Simulation summary

* SiH2Me2 adsorbed on α-cristobalite SiO2(101) with 4.9 single silanols per nm², adsorbed as the whole molecule, 0.61 per square nanometre: RPBE-D3//r2SCAN+rVV10 (remark: the same calculation in r2SCAN+rVV10 missed its lab check) Ead (negative values indicate attraction to the surface) -0.37 eV
* Hf1 O2 in Pca21, F_O-C_O pair, minimum-energy configuration at every charge state: r²SCAN (remark: not checked against measurements) minimum principal component of the elastic dipole tensor, charge state -1, Fermi level at the valence band maximum (positive for expansion) 3.5 eV, intermediate principal value of the force dipole tensor (elastic dipole, positive for dilation of the crystal) in the -1 charge state, EF at the valence band top 12.8 eV, highest principal component of the elastic dipole tensor, P_max (charge state -1, Fermi level at the valence band maximum, positive for expansion of the host) 14.4 eV
* splitting of surface-bound Mo(NH3)Br into surface-bound Mo(NH3) and one bromine adatom on the (001) face of beta-Mo2N terminated by molybdenum and nitrogen: harmonic transition-state theory on optB88-vdW//rev-vdW-DF2 (remark: the same calculation in rev-vdW-DF2 missed its lab check on barriers) log10(k1/s⁻¹), forward step, T = 200 °C 11.4, log10(k1/s⁻¹), forward step, T = 300 °C 11.6, log10(k1/s⁻¹), forward step, T = 400 °C 11.8, log10 of the reverse reaction rate per site in s⁻¹ at unit coverages and 300 °C 11.2
* InGaZnO4 (amorphous, low density, 4.75 g/cm³), Ga atom (bonded to 5 O; 3.58 Å from the defect) at an O vacancy (charge +2; the missing O was bonded to 3 In; nearest metals In at 2.3 Å, In at 2.5 Å, In at 2.7 Å, Ga at 3.2 Å and Ga at 3.6 Å): r²SCAN (remark: such values missed their lab check; a learned potential made the glass) ⁷¹Ga quadrupole coupling constant (C_Q) -13.3 MHz, η (EFG) 0.60
* the reaction CH3C(CH)O* + O* → CH3C(C)O* + OH* on Ru(10-15): rev-vdW-DF2 (remark: this method missed its lab check) Ea relative to separately adsorbed reactants 1.26 eV
* bare Pt(111), reaction [C4H9S]* + Hf(NMe2)4 → NMe2* + [C4H9S]Hf(NMe2)3 (Hf(NMe2)4 = tetrakis(dimethylamido)hafnium) at a full inhibitor layer of butanethiol (bound by BuSH → C4H9S* + ½ H2; 5.4 per nm²), less one molecule per cell,, 1.67 nm² cell, gas at 10 Pa: transition-state theory on r2SCAN+rVV10 (remark: not checked against measurements; a surface atom is drawn up, over an unknown barrier; from a constrained structure, not a true saddle; with estimated vibrations) log10(A / s⁻¹) for the reaction from the adsorbed state at 250 °C 9.2, log10 k_fwd (k_fwd in s⁻¹, adsorbed reactant) at 250 °C -19.0
* pristine molybdenum (110) substrate, surface Mo atom (bonded to H and 10 Mo, and to Si of the adsorbate; level with the adsorbate-free surface's top heavy atom; one of 2 alike) beside the adsorbed product of the step SiH2Cl2 → SiH2Cl* + Cl*, at a coverage of 0.89/nm²: RPBE ΔSCF on r2SCAN+rVV10 geometries (remark: its lab check passed, but had no case like this; the product may have lower forms) Mo 3d5/2 BE (vs. EF, one-point calibration to experiment) 227.68 eV, Mo 3d5/2 core-level shift with respect to the substrate line -0.22 eV
* otherwise H-covered Si(110), reaction GeCl4(g) → GeCl3* + Cl* (dissociative adsorption) at two top atoms that surface each other across a trough (bare Si and bare Si), 1.25 nm² cell: transition-state theory on rev-vdW-DF2//r2SCAN+rVV10 (remark: r2SCAN+rVV10 missed its lab check on barriers) decadic logarithm of the rate per available site in 1/s, from the gas phase over the barrier, at 1 Torr and 800 °C 4.2, decadic logarithm of the rate per available site in 1/s, from the gas phase over the barrier, at 1 Torr and 1000 °C 4.0